- SrCa2Au3 in P4/mmm: PET-MAD-S 1.6 (machine-learned potential) lowest ω_opt(Γ) (< 0 if imaginary) 44.97 1/cm
- MnV3Cr3Ru in Pmmm: SevenNet-l3i5 (machine-learned potential) incompressibility 220 GPa
- BaSrZrTiO6 in F-43m: PBEsol+U Hill-averaged shear modulus GH 103.3 GPa, E_VRH 256.8 GPa, ω_max(Γ) of the simulation cell 807.5 1/cm, ν_VRH 0.243, polycrystalline longitudinal sound velocity 7.295 km s⁻¹, transverse sound velocity vt of the polycrystalline aggregate 4.250 km s⁻¹
- NaFeO6I in P312: PBEsol formation enthalpy -1.0 eV/atom
- HfZrAg in I4mm: r2SCAN+D3(BJ)-ATM+SOC (remark: doubtful: it includes the strain energy of another functional's geometry) formation enthalpy -0.1 eV/atom
- Hf2Au3Cu, film, in (110) orientation,, thickness ≈ 7 Å, Hg substituted for the outermost Au: r2SCAN (remark: doubtful) work function 4.4 eV
- Hf4SSe4Te3 in P1, point defect V_Hf^{0} (next to 2 S and 4 Se), 24-atom host supercell, chemical potentials taken from the elemental phases: r2SCAN+D3(BJ) (remark: doubtful: the cell, or its vacuum, may be too small for this result) defect formation enthalpy ΔHf 7.1 eV
- FeNi7 in P-6m2: LDA (remark: doubtful: it includes the strain energy of another functional's geometry) formation enthalpy 0.0 eV/atom
- Fe3O4 in Amm2, Ca substituting for Fe (site 1 of 2), 1 in 18: HISS cell spin magnetic moment 4 μB, largest atomic spin magnetic moment 4.187 μB
- SnSe in P21/m, nanosheet, thickness of 4 layers: PBEsol (remark: doubtful: the cells may differ in a second way, such as a distortion that only some of them made, so their differences needn't come from the stated change) me* 0.14 mₑ
- BaNi3Zn2 in P6/mmm, point defect V_Zn^{0}, 36-atom host supercell, chemical potentials taken from the elemental phases: MS-PBEl (remark: doubtful: it includes the strain energy of another functional's geometry) defect formation enthalpy ΔHf 1.6 eV
- Ca2PtO4 in Pbam, (100) facet, 11.4 Å thin film: SCAN+rVV10 E_vac − E_VBM 4.4 eV